DFT results

Zn6RhMg2 (P-3m1) by r2SCAN meta-GGA → wavelength (dip in reflectance) 520 nm, reflectance (dip in reflectance) 62 %